DFT results

* (110)-oriented B2 MnNi surface, d_slab = 8.1 Å: DFT-PBE density of states within about 0.2 eV of the Fermi level 0.634 states/eV per atom, spin polarisation near the Fermi level -19.87 %, largest spin moment on one atom 3.562 μB
* Ru2Al3 [I4/mmm]: DFT-r2SCAN density of states within about 0.2 eV of the Fermi level 0.242 states/eV per atom
* (010)-oriented TiZrHfN3 surface [Imm2, No. 44], d_slab = 4.5 Å: DFT-PBE density of states within about 0.2 eV of the Fermi level 0.563 states/eV per atom
* LiRh2As [Fm-3m], (110) surface, 6.2 Å film: DFT-PBEsol density of states within about 0.2 eV of the Fermi level 0.432 states/eV per atom
* (110)-oriented TaHfC2 surface [P4/mmm, No. 123], d_slab = 9.0 Å: DFT (LDA) density of states within about 0.2 eV of the Fermi level 0.206 states/eV per atom
* W4As3Te2I3 [Pm, No. 6], two-dimensional structure, 1 ML: PBE+D3(BJ) density of states within about 0.2 eV of the Fermi level 0.457 states/eV per atom
* (110)-oriented NiPtGeSi surface [P4mm, No. 99], d_slab = 4.7 Å: DFT-PBEsol density of states within about 0.2 eV of the Fermi level 0.277 states/eV per atom
* (110)-oriented fluorite-type lutetium dihydride surface, d_slab = 3.5 Å: revPBE+D3(BJ) density of states within about 0.2 eV of the Fermi level 0.287 states/eV per atom
* B33 NiZr: DFT-PBE density of states within about 0.2 eV of the Fermi level 0.731 states/eV per atom, mean Fermi velocity 3.111 10⁵ m/s
* iridium oxide (IrO2) [Pa-3, No. 205], (110) surface, d_slab = 5.2 Å: DFT-PBEsol (remark: doubtful: the cells may differ in a second way, such as a distortion that only some of them made, so their differences needn't come from the stated change) density of states within about 0.2 eV of the Fermi level 0.418 states/eV per atom
* titanium monosulfide (TiS), (10-10) slab, ~8 Å thick: RPBE density of states within about 0.2 eV of the Fermi level 1.179 states/eV per atom
* InAlBAs3 [P3m1]: DFT-PBE density of states within about 0.2 eV of the Fermi level 0.056 states/eV per atom, shear modulus (Hill average) 35.25 GPa, Young's modulus (Hill average) 89.99 GPa, elastic constant C11 104.4 GPa, elastic constant C12 43.10 GPa, elastic constant C13 37.83 GPa